With HSE, we obtain for a neutral Rb vacancy in RbPb2Br5 (space group I4/mcm) (32-atom cell, from the pure elements) (remark: doubtful: it includes the strain energy of another functional's geometry) a formation energy of 5.25 eV.
Calculations on Va_{Cl}⁰ (site 3 of 3) in triclinic Y4AlCl5 (space group P-1) (30-atom host supercell, chemical potentials taken from the elemental phases) with HSE (remark: doubtful: it includes the strain energy of another functional's geometry) yield a formation energy of 4.43 eV.
Calculations on a neutral Sb vacancy (site 6 of 6) in Ga5Al3As2Sb6 (space group Pm) (32-atom cell, from the pure elements) with GAM yield a formation energy of 2.36 eV.
Calculations on a neutral W vacancy (next to 6 Mo and 2 W) in Nb2W5Mo5 (space group C2/m) (36-atom cell, from the pure elements) with HSE (remark: doubtful: it includes the strain energy of another functional's geometry) yield a formation energy of 4.97 eV.